{"formula": "zinc-blende Si0.5Ge0.5", "case": "H_{i}-V_{Si} complex, ordered alloy, charge state -3", "xc": "r2SCAN", "remark": "such values missed their lab check; one k-point can split like atoms by about 0.3 eV; the frozen core may make Si's shifts 10 to 20% too large", "ΔEB(Si 2p) w.r.t. perfect bulk (initial-state approx., 1 atom, 3.5 Å from defect center) [eV]": -0.67, "initial-state Si 2p BE shift vs. the perfect crystal (avg. of 2 atoms, 3.6 Å from defect center) [eV]": -0.67, "initial-state Si 2p BE shift vs. the perfect crystal (avg. of 2 atoms, 3.8 Å from defect center) [eV]": -0.88, "initial-state Si 2p BE shift vs. the perfect crystal (avg. of 4 atoms, 3.9 Å from defect center) [eV]": -0.88, "ΔEB(Si 2p) w.r.t. perfect bulk (initial-state approx., 1 atom, 4.2 Å from defect center) [eV]": -0.90, "initial-state Si 2p BE shift vs. the perfect crystal (avg. of 2 atoms, 4.3 Å from defect center) [eV]": -0.90}
{"formula": "surface dissociation step CH3F* + * → CH3* + F* on Al/Co-terminated CoAl(110)", "xc": "optB88-vdW//rev-vdW-DF2", "remark": "the same calculation in rev-vdW-DF2 missed its lab check", "activation energy from the adsorbed reactant [eV]": 0.78, "apparent activation energy relative to the gas-phase reactant [eV]": 0.51}
{"formula": "Ir", "sg": "Fm-3m", "case": "free-standing 0.27 nm thick (110) film, 2 atomic layers, 300 K, current along [001]", "xc": "RPBE on rescaled r2SCAN geometries", "remark": "not checked against measurements", "ballistic conductance per unit width for a Fermi level shift of -0.2 eV [G₀/nm]": 4.53, "ballistic conductance per unit width for a Fermi level shift of -0.1 eV [G₀/nm]": 4.34, "ballistic conductance per unit width for a Fermi level shift of +0.1 eV [G₀/nm]": 5.04, "ballistic conductance per unit width for a Fermi level shift of +0.2 eV [G₀/nm]": 5.44}
{"formula": "β-silicon nitride", "case": "Zr_{Si} defect, charge-state-specific ground-state geometry", "xc": "HSE06", "remark": "not checked against measurements", "hydrostatic strain-induced shift in formation energy for charge state q = 0 at ΔV/V = -1.5% [meV]": 304, "hydrostatic strain-induced shift in formation energy for charge state q = 0 at ΔV/V = +1.5% [meV]": -299, "strain-induced shift in formation energy under -2% in-plane biaxial strain on (001), charge state q = 0 [meV]": 480, "strain-induced shift in formation energy under +2% in-plane biaxial strain on (001), charge state q = 0 [meV]": -542, "ΔE_form (-1% strain, uniaxial stress ∥ [100], q = 0, most stable orientation) [meV]": 43, "ΔE_form (+1% strain, uniaxial stress ∥ [100], q = 0, most stable orientation) [meV]": -133}